First-principles data

Calculations on the reaction ScCpCl* → ScCl* + (Cp)* on Sc/Si-terminated ScSi(010) (axes c < a < b) with rev-vdW-DF2 (remark: this method puts whole depositions too far uphill; the program warned about an electronic state) yield a reaction energy (each species adsorbed separately) of 1.01 eV.
Calculations on surface decomposition of CH$_2$CH* to C$_2$H$_2$* + H* on the Si termination of CoSi$_2$(111) with rev-vdW-DF2 (remark: not checked against measurements) yield a reaction energy (each species adsorbed separately) of -0.07 eV.
Calculations on the reaction [C5H7O2]* + Ru(C6H6)(chd) → [C5H7O2]Ru(C6H6)* + chd (Ru(C6H6)(chd) = (benzene)(1,3-cyclohexadiene)ruthenium) at a full inhibitor layer of acetylacetone (enol) (bound by Hacac + NH2* → C5H7O2* + NH3; 3.4 per nm²), less one molecule per cell, on non-crystalline Si$_3$N$_4$ with 4.3 surface NH$_2$ and 4.3 surface NH per square nanometer (1.16 nm² supercell) with r2SCAN+rVV10 (remark: not checked against measurements; its edge-sharing tetrahedra may be unusually reactive; one patch of a glass that a learned potential made; the slab has a lower form) yield a reaction energy (from the separated reactants to the separated products) of 1.40 eV.
With RPBE//rev-vdW-DF2, we obtain for the elementary step CH$_2$NH$_2$* + * → CH$_2$* + NH$_2$* on Ir(111) (remark: not checked against measurements) a reaction energy (each species adsorbed separately) of 0.38 eV.